First-principles data

When the gas-phase reaction SiEtCl3 → SiEtCl2 + Cl is calculated with r2SCAN-D4//PBE0-D3(BJ), the bond strength as the dissociation enthalpy at T = 298 K is 455.5 kJ mol⁻¹.

When an O atom (bonded to 1 In and 3 Zn; 3.49 Å from the defect) at interstitial H (charge -1; as a hydroxyl; nearest metals Zn at 2.3 Å, Zn at 2.4 Å, Zn at 2.5 Å, Zn at 2.7 Å and Zn at 2.9 Å) in amorphous In-Zn oxide (In:Zn = 1:3) is calculated with HSE06 on r2SCAN geometries (remark: such values missed their lab check; a learned potential made the glass; it may ionize in a larger cell; metals trap two of the electrons, and in HSE06 such forms are almost never as stable as charge +1; includes a lasting rearrangement of the glass), the ¹⁷O C_Q is 2.41 MHz.

When an As DB with one Al, one Ga and one In back bond near the Al2O3/As-terminated In0.5Ga0.5As(001) interface (1.0 Å into the In0.5Ga0.5As from interface 2, the lower As-terminated (001) face of In0.5Ga0.5As against Al2O3, total charge 0, reaction: As-H + H2O → As-OH + H2) is calculated with r2SCAN+rVV10 (remark: one path at one site in one model; an end point may not be fully relaxed; the end is hardly a minimum; not checked against measurements), the E_final − [E(isolated neutral passivated site) + E(H2O, gas)] is 0.70 eV.

When a 180° domain wall on the (010) plane of Pca2_1 ZrO2 (with the tetragonal pattern reversed and the polar layers in register, which is locally Pbca) is calculated with HSE06 on r2SCAN+rVV10 geometries (remark: not checked against measurements), the domain wall energy is -0.8 mJ/m² and the collective domain-wall motion barrier (one step, O crossing the cation plane) is 223.2 mJ/m².

We ran r2SCAN on r2SCAN+rVV10 geometries on a surface Cu atom (bonded to 9 Cu, and to Mo of the adsorbate; 0.1 Å below the adsorbate-free surface's top heavy atom; one of 2 alike) beside the adsorbed product of the step MoO2Cl* → MoO2* + Cl* (earlier: MoO2Cl2 dissociates at its bond to Cl) on uncovered (111) face of copper (surface coverage 1.14 nm⁻²) (remark: the product may have lower forms) and found that its atoms-in-molecules (AIM) charge on Cu in the ground state is -0.19 e and its QTAIM charge of Cu in the presence of the core hole, including the hole's charge is 0.29 e.

We ran binary-encounter-Bethe (BEB) theory on Hartree-Fock orbitals with an ωB97M-V threshold on gaseous TaF3(OH) (name: trifluoro(hydroxo)tantalum) (remark: not checked against measurements; Hartree-Fock's electronic state may differ from DFT's) and found that its ionization rate constant K_iz for Maxwellian electrons at T_e = 2 eV is 1.3e-16 m³/s, its ionization rate constant K_iz for Maxwellian electrons at T_e = 3 eV is 9e-16 m³/s, its ionization rate constant K_iz for Maxwellian electrons at T_e = 5 eV is 6e-15 m³/s and its ionization rate constant K_iz for Maxwellian electrons at T_e = 10 eV is 3.8e-14 m³/s.

We ran transition-state theory on CCSD(T)//PBE0-D3(BJ) on the gas-phase reaction SnMe3Et → SnHMe3 + C2H4 (remark: not checked against measurements) and found that its log10(k∞/s⁻¹) at 200 °C is -24.2, its log10(k∞/s⁻¹) at 300 °C is -17.6 and its log10(k∞/s⁻¹) at 400 °C is -13.0.

We ran LAK on r2SCAN geometries on a Ga atom (bonded to 4 O; 3.47 Å from the defect) at an O vacancy holding one H (charge +1; as H on metal; the missing O was bonded to 3 In and 1 Ga; nearest metals In at 2.2 Å, Ga at 2.3 Å, In at 2.3 Å, In at 2.7 Å and Ga at 3.6 Å) in amorphous InGaZnO4 (remark: such values missed their lab check; a learned potential made the glass) and found that its ⁷¹Ga quadrupole coupling C_Q (eQV_zz/h) is 6.2 MHz.

We ran HSE06 on r2SCAN+rVV10 geometries on antipolar o-Hf0.5Zr0.5O2 (Pbca) with 6.25% Sb cation substitution compensated by 1.56% vacancies on the O sublattice (fully relaxed, single Hf15Zr15Sb2O63 SQS) (remark: not checked against measurements) and found that its ΔE relative to the polar Pca2_1 phase is 0.3 meV per formula unit.

We ran CCSD(T)//PBE0-D3(BJ) on the gas-phase reaction cyclo[C(O)CH2CHCHCHCHCHCH] → cyclo[C(O)CH2CHCHCHCHCCH] + H (remark: not checked against measurements; a species has a lower, rearranged form) and found that its Δ_rH(298 K) is 411.7 kJ mol⁻¹.

We ran PBEsol ΔSCF on r2SCAN+rVV10 geometries on an O atom (bonded to H and C) of intact adsorbed acetic acid on bare CoSi2(111), ending in a Si-Co-Si trilayer (coverage 0.91 per nm²) (remark: its lab check passed, but had no case like this; at best metastable, as a reacted form is lower) and found that its E_B(O 1s) (E_F = 0, calibrated to one experimental line) is 533.38 eV.

When a rutile cell of 8 TiO2 formula units in which 2 Sc and 2 Sb occupy Ti sites (most stable configuration found, fully relaxed, C2/m symmetry, ideal rutile axes, a ≤ b) is calculated with PBEsol on r2SCAN+rVV10 geometries (remark: this method missed its lab check), the ε_∞,aa is 5.66, the ε_∞ (E ∥ b) is 5.66 and the high-frequency dielectric constant along c is 6.35.